r²SCAN run on cubic Mg6AlO8 (Fm-3m), neutral vacant oxygen site (6-fold site), 60-atom host supercell finished: mean outward NN displacement Δr around the defect = 0.151 angstrom, greatest distance moved by any host atom = 0.151 angstrom
PBEsol run on La2Ni4AgP3 (P-4m2), neutral Ni vacancy (site 1 of 3), 30-atom cell finished: mean outward NN displacement Δr around the defect = 0.104 angstrom, greatest distance moved by any host atom = 0.181 angstrom
r²SCAN run on rhombohedral Hf2Zr2MoC5 (R3m), neutral vacant zirconium site (site 2 of 2), 30-atom host supercell finished: mean outward NN displacement Δr around the defect = 0.118 angstrom, greatest distance moved by any host atom = 0.154 angstrom
PBEsol run on CdGa4Bi4S (Cm), neutral Bi vacancy (site 4 of 4), 30-atom cell finished: mean outward NN displacement Δr around the defect = -0.245 angstrom, greatest distance moved by any host atom = 0.817 angstrom
r²SCAN+D3(BJ) run on Nb2Se9 (C2/c), neutral Se vacancy (site 5 of 5), 44-atom cell finished: mean outward NN displacement Δr around the defect = -0.480 angstrom, greatest distance moved by any host atom = 1.571 angstrom
rev-vdW-DF2 run on triclinic CdHgZnS3 (P1), neutral vacant sulfur site (site 4 of 4), 24-atom host supercell finished: mean outward NN displacement Δr around the defect = -0.155 angstrom, greatest distance moved by any host atom = 1.073 angstrom
r²SCAN run on monoclinic Hf4NbCN4 (Cm), neutral vacant nitrogen site (site 4 of 4), 30-atom host supercell finished: mean outward NN displacement Δr around the defect = 0.034 angstrom, greatest distance moved by any host atom = 0.043 angstrom
r²SCAN run on Zn8SSe7 (Cm), neutral Se vacancy (site 3 of 5), 32-atom cell finished: mean outward NN displacement Δr around the defect = -0.268 angstrom, greatest distance moved by any host atom = 0.818 angstrom